Simulation summary

We ran AM05 on Nb2Ta3C5 [No. 160] and found that its D(E) averaged from about 0.2 eV below to about 0.2 eV above E_F is 0.441 states/eV per atom.
We ran PBE on Cd6As3Bi [R-3m] and found that its D(E) averaged from about 0.2 eV below to about 0.2 eV above E_F is 0.394 states/eV per atom.
We ran LDA on palladosilicide (Pd2Si) and found that its D(E) averaged from about 0.2 eV below to about 0.2 eV above E_F is 0.199 states/eV per atom.
When LaPd5 [No. 191] is calculated with revTPSS, the D(E) averaged from about 0.2 eV below to about 0.2 eV above E_F is 0.826 states/eV per atom.
When TaNbRu6 [No. 123] is calculated with LDA, the D(E) averaged from about 0.2 eV below to about 0.2 eV above E_F is 1.161 states/eV per atom.
When Au2In [No. 194] (pressurized to 10 GPa) is calculated with r²SCAN, the D(E) averaged from about 0.2 eV below to about 0.2 eV above E_F is 0.209 states/eV per atom.
When Ti2CrN3 [No. 164] (using the Ti2MoN3 cell parameters) is calculated with PBEsol, the D(E) averaged from about 0.2 eV below to about 0.2 eV above E_F is 0.524 states/eV per atom, the spin polarization P close to the Fermi level is 19.39 % and the maximum site-projected spin moment is 2.066 Bohr magnetons.
When HgPdSi2 [Cmcm] is calculated with r²SCAN, the D(E) averaged from about 0.2 eV below to about 0.2 eV above E_F is 0.434 states/eV per atom.
When Cd4As2S [P3m1] is calculated with r²SCAN, the D(E) averaged from about 0.2 eV below to about 0.2 eV above E_F is 0.066 states/eV per atom.
We ran PBE on NiAs-type MoN and found that its D(E) averaged from about 0.2 eV below to about 0.2 eV above E_F is 0.466 states/eV per atom and its average electron speed at the Fermi level is 6.952 10⁵ m/s.
When SrAg4PSb [No. 160] ((0001) plane strained biaxially by -3%, remaining dimensions unchanged) is calculated with PBEsol, the D(E) averaged from about 0.2 eV below to about 0.2 eV above E_F is 0.192 states/eV per atom, the energy difference ΔE with respect to the unstrained lattice is 25.94 meV/atom and the mean in-plane stress σ_∥ (positive = tensile) is -7.105 GPa.
We ran WC on SiGe [P63/mmc] and found that its D(E) averaged from about 0.2 eV below to about 0.2 eV above E_F is 0.363 states/eV per atom, its average electron speed at the Fermi level is 11.36 10⁵ m/s and its relative energy vs. the R-3m polymorph is 279.9 meV/atom.
When Ti2InN [P63/mmc] (at 9 GPa) is calculated with PBEsol, the D(E) averaged from about 0.2 eV below to about 0.2 eV above E_F is 0.480 states/eV per atom.
When ReFe2Si [No. 225] is calculated with PBEsol, the D(E) averaged from about 0.2 eV below to about 0.2 eV above E_F is 0.751 states/eV per atom, the average electron speed at the Fermi level is 2.870 10⁵ m/s, the spin polarization P close to the Fermi level is 65.17 %, the VRH shear modulus G is 54.10 GPa, the Hill-averaged Young's modulus is 152.9 GPa and the stiffness matrix element C11 is 315.7 GPa.
We ran BLYP on Rh6PtNi [No. 187] and found that its D(E) averaged from about 0.2 eV below to about 0.2 eV above E_F is 1.718 states/eV per atom, its spin polarization P close to the Fermi level is -2.69 % and its maximum site-projected spin moment is 0.808 Bohr magnetons.
When α-Zr [No. 194] is calculated with PBEsol, the D(E) averaged from about 0.2 eV below to about 0.2 eV above E_F is 1.022 states/eV per atom, the average electron speed at the Fermi level is 3.340 10⁵ m/s, the Drude plasma energy ħω_p averaged over directions is 4.143 eV, the unscreened plasma energy in the basal plane is 3.963 eV, the ħω_p,c is 4.482 eV and the orientation-averaged ρλ product is 12.48 10⁻¹⁶ Ω m².
We ran r²SCAN on SrSbP [No. 129] (ε_biax = +0.8% in the (001) plane) (remark: doubtful: the k-mesh, or the interpolation on it, may be too coarse) and found that its D(E) averaged from about 0.2 eV below to about 0.2 eV above E_F is 0.092 states/eV per atom.
When rock-salt YS is calculated with PBE, the D(E) averaged from about 0.2 eV below to about 0.2 eV above E_F is 0.439 states/eV per atom, the average electron speed at the Fermi level is 8.976 10⁵ m/s, the Drude plasma energy ħω_p averaged over directions is 6.946 eV and the orientation-averaged ρλ product is 9.724 10⁻¹⁶ Ω m².
We ran WC on VHfCN [No. 160] (ε_biax = -1% in the (0001) plane) and found that its D(E) averaged from about 0.2 eV below to about 0.2 eV above E_F is 0.415 states/eV per atom, its average electron speed at the Fermi level is 4.232 10⁵ m/s, its energy difference ΔE with respect to the unstrained lattice is 3.410 meV/atom and its mean in-plane stress σ_∥ (positive = tensile) is -5.850 GPa.
We ran PBEsol on RhIrO4 [No. 65] and found that its D(E) averaged from about 0.2 eV below to about 0.2 eV above E_F is 0.541 states/eV per atom.
We ran PBE on WRu3 [No. 221] and found that its D(E) averaged from about 0.2 eV below to about 0.2 eV above E_F is 0.871 states/eV per atom, its average electron speed at the Fermi level is 5.039 10⁵ m/s, its VRH shear modulus G is 169.8 GPa, its Hill-averaged Young's modulus is 432.7 GPa, its stiffness matrix element C11 is 465.0 GPa and its stiffness matrix element C12 is 245.9 GPa.
When Ca2Ag3Ga3 [Pm] (+3% biaxial strain in the (010) plane, other dimensions held) is calculated with vdW-DF2, the D(E) averaged from about 0.2 eV below to about 0.2 eV above E_F is 0.507 states/eV per atom.
We ran r²SCAN on W3Ru3P2 [No. 6] and found that its D(E) averaged from about 0.2 eV below to about 0.2 eV above E_F is 0.647 states/eV per atom.
When MgSnAs2 [No. 160] (uniaxial ε_[0001] = +3%, ε_⊥ = 0) is calculated with SCAN (remark: doubtful), the D(E) averaged from about 0.2 eV below to about 0.2 eV above E_F is 0.058 states/eV per atom.